Computed values

* rhombohedral Hg₂Cd₃SeTe₄ in R3m, (112̄0)-oriented surface, 6.8-Å-thick slab: hybrid DFT (HSE06) calculated energy gap 1.85 eV
* ZrTiO₄ (zirconium titanium oxide), thin film exposing the (110) face, film thickness ca. 7 Å, Miller indices {100} in the underlying tetragonal lattice, S substitution at the outermost O positions: HSEsol calculated energy gap 1.93 eV
* orthorhombic intermetallic Pt₂Cu in Pnma: DFT-PBEsol calculated energy gap 0.00 eV
* tetragonal In₂AsBi in I4̄2d, (110)-oriented surface, 6.9-Å-thick slab: PBEsol+D3 (remark: doubtful: the gap is so narrow that the bands may be crossed or inverted) calculated energy gap 0.14 eV
* monoclinic KAuS₃ (potassium gold sulfide) in C2/c, (001)-oriented surface, 13.8-Å-thick slab: AM05 calculated energy gap 1.91 eV
* orthorhombic intermetallic VNi in Cmmm: DFT-PBEsol calculated energy gap 0.00 eV
* NbCrGaC in P63mc: hybrid DFT (HSE06) calculated energy gap 0.00 eV
* tetragonal Ag₂Ba₂SeTeF₂ in P4mm: hybrid DFT (HSE06) calculated energy gap 2.23 eV